Simulation summary

[r2SCAN meta-GGA] orthorhombic TiMnAs [Pnma]: RMS Fermi velocity vF,rms = 2.73 10⁵ m/s, squared plasma energy (ħω_p)² of the majority spin channel less that of the minority channel = -1.3 eV²
[r2SCAN meta-GGA] tetragonal CsRuCuAs₂ [I-4m2]: RMS Fermi velocity vF,rms = 5.38 10⁵ m/s, ωp,mid/ωp,min = 7.1
[r2SCAN meta-GGA] tetragonal Ta₂NbO₃ [P4/mmm]: RMS Fermi velocity vF,rms = 6.82 10⁵ m/s
[r2SCAN meta-GGA] cubic KCuO₃ [Pm-3m]: RMS Fermi velocity vF,rms = 3.03 10⁵ m/s
[r2SCAN meta-GGA] orthorhombic VMnGe [Pnma]: RMS Fermi velocity vF,rms = 2.14 10⁵ m/s, squared plasma energy (ħω_p)² of the majority spin channel less that of the minority channel = -1.7 eV²
[r2SCAN meta-GGA] hexagonal CaCu₄Zn [P-6m2]: RMS Fermi velocity vF,rms = 8.07 10⁵ m/s
[r2SCAN meta-GGA] monoclinic Pd₅B₂ [C2/c]: RMS Fermi velocity vF,rms = 5.31 10⁵ m/s, ωp,mid/ωp,min = 1.2
[r2SCAN meta-GGA] Heusler Ru₂MnSi: RMS Fermi velocity vF,rms = 3.86 10⁵ m/s
[r2SCAN meta-GGA] tetragonal CaMnNiGe₂ [P4/nmm]: RMS Fermi velocity vF,rms = 4.23 10⁵ m/s
[r2SCAN meta-GGA] tetragonal Ti₂CoGa₈ [P4/mmm]: RMS Fermi velocity vF,rms = 5.78 10⁵ m/s, largest plasma frequency divided by the smallest = 1.82
[r2SCAN meta-GGA] tetragonal LaHCl [P4/nmm]: RMS Fermi velocity vF,rms = 2.76 10⁵ m/s, ωp,mid/ωp,min = 4.1
[r2SCAN meta-GGA] orthorhombic TiMnGe [Pnma]: RMS Fermi velocity vF,rms = 1.79 10⁵ m/s, squared plasma energy (ħω_p)² of the majority spin channel less that of the minority channel = 0.0 eV²
[r2SCAN meta-GGA] cubic Os₂MnAl [Fm-3m]: RMS Fermi velocity vF,rms = 3.46 10⁵ m/s
[r2SCAN meta-GGA] ScAu [Pm-3m]: RMS Fermi velocity vF,rms = 6.67 10⁵ m/s
[r2SCAN meta-GGA] MnAg2P2 [P-3m1]: RMS Fermi velocity vF,rms = 6.94 10⁵ m/s, squared plasma energy (ħω_p)² of the majority spin channel less that of the minority channel = 12.8 eV²
[r2SCAN meta-GGA] monoclinic Fe₇N [C2/m]: RMS Fermi velocity vF,rms = 3.47 10⁵ m/s, squared plasma energy (ħω_p)² of the majority spin channel less that of the minority channel = 3.8 eV²
[r2SCAN meta-GGA] tetragonal SrCuPH [P4/nmm]: RMS Fermi velocity vF,rms = 4.78 10⁵ m/s, ωp,mid/ωp,min = 4.0
[r2SCAN meta-GGA] hexagonal Ti₃AsSe₃ [P6₃/m]: RMS Fermi velocity vF,rms = 2.11 10⁵ m/s, largest plasma frequency divided by the smallest = 1.52
[r2SCAN meta-GGA] orthorhombic Ba₄Pd₃Si₅ [Pmm2]: RMS Fermi velocity vF,rms = 2.71 10⁵ m/s
[r2SCAN meta-GGA] tetragonal Mn₃Pt [P-4m2]: RMS Fermi velocity vF,rms = 3.69 10⁵ m/s, squared plasma energy (ħω_p)² of the majority spin channel less that of the minority channel = 0.0 eV²
[r2SCAN meta-GGA] Mo8P5 [Pm]: RMS Fermi velocity vF,rms = 2.92 10⁵ m/s
[r2SCAN meta-GGA] trigonal MoRh₂B₂ [P3₁]: RMS Fermi velocity vF,rms = 1.35 10⁵ m/s
[r2SCAN meta-GGA] orthorhombic Y₂Ir [Pbcm]: RMS Fermi velocity vF,rms = 2.58 10⁵ m/s
[r2SCAN meta-GGA] tetragonal K₃Cd₄As₄ [I4/mmm]: RMS Fermi velocity vF,rms = 3.22 10⁵ m/s, ωp,mid/ωp,min = 3.4
[r2SCAN meta-GGA] tetragonal Ta₃Ge [I-4]: RMS Fermi velocity vF,rms = 1.76 10⁵ m/s
[r2SCAN meta-GGA] hexagonal InTi₄N₃ [P-6m2]: RMS Fermi velocity vF,rms = 2.46 10⁵ m/s
[r2SCAN meta-GGA] tetragonal SrRh₂P₂ [I4/mmm]: RMS Fermi velocity vF,rms = 4.83 10⁵ m/s, ωp,mid/ωp,min = 1.2
[r2SCAN meta-GGA] cubic Ag₇O₈ [Fm-3m]: RMS Fermi velocity vF,rms = 2.66 10⁵ m/s
[r2SCAN meta-GGA] orthorhombic YIrGe₂ [Immm]: RMS Fermi velocity vF,rms = 5.20 10⁵ m/s, largest plasma frequency divided by the smallest = 1.97
[r2SCAN meta-GGA] Ta5Ge3 [I4/mcm]: RMS Fermi velocity vF,rms = 5.23 10⁵ m/s
[r2SCAN meta-GGA] trigonal Th₄Si₃Te₂ [P-3m1]: RMS Fermi velocity vF,rms = 5.59 10⁵ m/s, ωp,mid/ωp,min = 6.9
[r2SCAN meta-GGA] tetragonal Ru₃Rh₃Ge₈ [I-4]: RMS Fermi velocity vF,rms = 2.24 10⁵ m/s